Simulation summary

With HSE, we obtain for lanthanum on the strontium site in rhombohedral SrPd₂Al in R-3m, No. 166 (1 out of 8) (remark: doubtful: it includes the strain energy of another functional's geometry) an energy of substitution of -0.45 eV.

With GGA-PBEsol, we obtain for Pt substituting for Al in chalcopyrite AgAlS2 in I-42d (1 in 10) an energy of substitution of 4.21 eV.

Calculations on arsenic on the silicon site (next to 3 Ge, 3 Mo, 2 Si and 2 Ta) in monoclinic TaMo₃Ge₄Si₄ in Pm, No. 6 (1 out of 8) with r2SCAN+rVV10 yield an energy of substitution of -0.05 eV.

With r²SCAN, we obtain for phosphorus on the nitrogen site (site 2 of 3) in monoclinic Hf₄Zr₂CN₅ in C2/m, No. 12 (1 out of 15) (remark: doubtful) an energy of substitution of 3.27 eV.

With AM05, we obtain for copper on the zinc site in monoclinic Ba₂ZnNAs in P2₁/m, No. 11 (1 out of 8) (remark: doubtful: it includes the strain energy of another functional's geometry) an energy of substitution of 0.83 eV.

Calculations on nickel on the ruthenium site in tetragonal MgLaRu₂Ge₂ in P4mm, No. 99 (1 out of 8) with HSE (remark: doubtful: it includes the strain energy of another functional's geometry) yield an energy of substitution of 0.74 eV.

With r2SCAN+D3(BJ), we obtain for arsenic on the tellurium site (site 1 of 3) in trigonal Ga₄Al₄Te₃Se₅ in P3m1, No. 156 (1 out of 9) (remark: doubtful) an energy of substitution of 0.98 eV.

Calculations on S substituting for N (site 2 of 2) in Ga7N2P3As2 in P1 (1 in 4) with GGA-PBEsol (remark: doubtful) yield an energy of substitution of -0.64 eV.

Calculations on indium on the silicon site in orthorhombic Nb₄SiC₂ in Cmcm, No. 63 (1 out of 6) with MACE-MPA-0 (machine-learned potential) yield an energy of substitution of 1.81 eV.

With GGA-PBEsol, we obtain for Nb substituting for Cr in Cr3Ir in Pm-3n (1 in 24) an energy of substitution of 0.02 eV.

With WC, we obtain for antimony on the tellurium site (site 1 of 4) in monoclinic ordered GeS₀.₂₅Te₀.₇₅ in Cm, No. 8 (1 out of 12) (remark: doubtful: it includes the strain energy of another functional's geometry) an energy of substitution of 0.71 eV.

Calculations on zirconium on the hafnium site in cubic Hf₃VC₄ in Pm-3m, No. 221 (1 out of 12) with BEEF-vdW (remark: doubtful: it includes the strain energy of another functional's geometry) yield an energy of substitution of 0.26 eV.

Calculations on rhenium on the titanium site in C11b Ti₂Pd (1 out of 18) with DFT-LDA (remark: doubtful: it includes the strain energy of another functional's geometry) yield an energy of substitution of 1.02 eV.

Calculations on tantalum on the zinc site in ilmenite-type zinc metagermanate in R-3, No. 148 (1 out of 8) with MS-PBEl (remark: doubtful: it includes the strain energy of another functional's geometry) yield an energy of substitution of 0.82 eV.

Calculations on selenium on the sulfur site (4-fold site) in orthorhombic BiSbOS₂ in Cmme, No. 67 (1 out of 12) with HSE06+D3(BJ) yield an energy of substitution of 0.21 eV.

With HSE, we obtain for Ga substituting for Zn in Cu2ZnSiSe4 in Pmn21 (1 in 4) (remark: doubtful: it includes the strain energy of another functional's geometry) an energy of substitution of 1.55 eV.

With rVV10, we obtain for gallium on the lead site in triclinic In₂PbCl₂Br₂ in P-1, No. 2 (1 out of 5) an energy of substitution of 0.94 eV.

With GGA-PBEsol, we obtain for copper on the zinc site (site 6 of 7) in monoclinic ordered Cd₀.₁₂₅Zn₀.₈₇₅Te in Cm, No. 8 (1 out of 21) an energy of substitution of 1.08 eV.

With r2SCAN+D3(BJ), we obtain for chlorine on the sulfur site (site 1 of 7) in trigonal Nb₂Mo₂S₇Se in P3m1, No. 156 (1 out of 21) an energy of substitution of -0.82 eV.

Calculations on aluminum on the nickel site in orthorhombic ZrNiSi₂ in Cmcm, No. 63 (1 out of 8) with SOGGA (remark: doubtful: it includes the strain energy of another functional's geometry) yield an energy of substitution of 3.33 eV.

Calculations on zirconium on the scandium site (11-fold site) in trigonal Sc₆RuP₂ in P31m, No. 157 (1 out of 18) with GGA-PBEsol yield an energy of substitution of -0.04 eV.

Calculations on arsenic on the tellurium site (next to 4 Cd) in monoclinic ordered Cd₀.₆Hg₀.₄Te in Cm, No. 8 (1 out of 15) with DFT-LDA (remark: doubtful: it includes the strain energy of another functional's geometry) yield an energy of substitution of 1.19 eV.

Calculations on nickel on the palladium site (site 3 of 3) in monoclinic Pd₅Zn₆ in C2/m, No. 12 (1 out of 15) with GGA-PBEsol yield an energy of substitution of 0.80 eV.

With SevenNet-0 (machine-learned potential), we obtain for Cd substituting for Ti in LiNbO3-type ZnTiO3 in R3c (1 in 8) an energy of substitution of 8.74 eV.

With HSE, we obtain for aluminum on the gallium site in tetragonal Y₂PdGa in P4/mmm, No. 123 (1 out of 8) an energy of substitution of 0.40 eV.

Calculations on vanadium on the titanium site in trigonal Nb₃TiC₂Ge₂ in P3m1, No. 156 (1 out of 4) with GGA-PBEsol yield an energy of substitution of 0.79 eV.

With HSE, we obtain for silicon on the aluminum site (next to 6 Al, 3 Co, 4 Ir and 1 Pt) in triclinic Ir₂Co₂PtAl₅ in P-1, No. 2 (1 out of 15) an energy of substitution of 0.68 eV.

Calculations on aluminum on the indium site (site 2 of 5) in trigonal In₅GaSe₆ in P3m1, No. 156 (1 out of 20) with BEEF-vdW yield an energy of substitution of -0.41 eV.

With GAM, we obtain for Cs substituting for Ba in Ba2Pd4CuSn3 in P-4m2 (1 in 8) (remark: doubtful: it includes the strain energy of another functional's geometry) an energy of substitution of 1.82 eV.

With r²SCAN, we obtain for Li substituting for Zn (next to 4 Au and 4 Rh) in Rh3AuZn4 in Pmmm (1 in 16) an energy of substitution of 0.01 eV.

With optB88-vdW, we obtain for silicon on the carbon site (next to 3 Ta and 3 Zr) in monoclinic Zr₂Ta₂WC₅ in C2/m, No. 12 (1 out of 15) (remark: doubtful: it includes the strain energy of another functional's geometry) an energy of substitution of 3.50 eV.

Calculations on tungsten on the titanium site (site 1 of 2) in rhombohedral Ti₂NbMo₃N₆ in R3, No. 146 (1 out of 8) with vdW-DF3-opt2 (remark: doubtful: it includes the strain energy of another functional's geometry) yield an energy of substitution of 2.66 eV.